Computed values

r2SCAN molecular dynamics gives the recoil ejection of SiF from the surface of F-modified Si(100) (6.8 F atoms/nm² added to the clean p(2×2) buckled-dimer surface) (SiF recoiling as a unit along the outward normal, bound to the surface by 3 Si–Si bonds, its Si initially 1.51 Å below the uppermost atom, 1.18 nm² supercell at 0 K) (remark: this method missed its lab check on differences between elements' cohesive energies; the threshold for a recoil of one of its atoms alone could be quite different) a threshold recoil energy of 8.17 eV and a ratio of the threshold recoil energy to the frozen-atom removal energy of 1.30.
r2SCAN molecular dynamics gives the recoil ejection of F from the surface of Si0.5Ge0.5(100)-(2×1), with one H on each dimer atom, then modified (H replaced by F: 0.8 per nm²) (T = 0 K, cell area A = 1.22 nm², outward recoil ⊥ surface, F bound to 1 surface Si, height −0.06 Å relative to the topmost atom) (remark: not checked against measurements) a threshold recoil energy of 6.65 eV and a ratio of the threshold recoil energy to the frozen-atom removal energy of 1.14.
r2SCAN molecular dynamics gives the recoil ejection of CH3 from the surface of amorphous SiO2 with 4.1 Si-CH3 per nm² (surface-normal impulse toward the vacuum on all of CH$_{3}$, linked to the slab by 1 C–Si bond, its C located 0.82 Å below the uppermost atom, 1.45 nm² cell at 0 K) (remark: not checked against measurements; a learned potential made the glass; the threshold for a recoil of one of its atoms alone could be quite different) a threshold recoil energy of 4.83 eV and a ratio of the threshold recoil energy to the frozen-atom removal energy of 1.09.
r2SCAN molecular dynamics gives the recoil ejection of Hf from the surface of pristine monoclinic HfO$_{2}$($\bar{1}$11) (Hf atom 0.91 Å below the topmost atom, with 6 Hf-O bonds to the surface, recoil along the outward surface normal, 1.31 nm² cell, 0 K) (remark: not checked against measurements; may be off, as the trajectory didn't conserve energy well; it probably has to squeeze past another atom) a threshold recoil energy (at which the Hf leaves as HfO2) of 16.9 eV.
r2SCAN molecular dynamics predicts that the recoil ejection of Cl from the surface of clean TiN(100) surface after addition of 5.6 Cl/nm² (topmost Cl, bonded to 1 surface Ti atom, initial velocity along the outward normal, 0.71 nm² supercell, T = 0 K) (remark: not checked against measurements; the fragment may still share charge with the slab where its flight was stopped) has a threshold recoil energy of 4.22 eV and a ratio of the threshold recoil energy to the frozen-atom removal energy of 1.00.
r2SCAN molecular dynamics gives the recoil ejection of F from the surface of F-modified W(110) (3.5 F nm⁻² added to the bare surface) (outermost F atom with 2 F-W bonds to the surface, recoil along the outward surface normal, 0.85 nm² cell, 0 K) (remark: this method missed its lab check on differences between elements' cohesive energies) a threshold recoil energy of 5.32 eV and a ratio of the threshold recoil energy to the frozen-atom removal energy of 1.01.